Simulation summary

orthorhombic CuPtScY (space group Amm2) | r²SCAN | perceptual lightness L* 77 | a* 1 | CIELAB b* 8 | CIE 1976 a,b chroma 8
cubic OsV (space group Pm-3m) | r²SCAN | perceptual lightness L* 80 | a* -4 | CIELAB b* 2 | CIE 1976 a,b chroma 5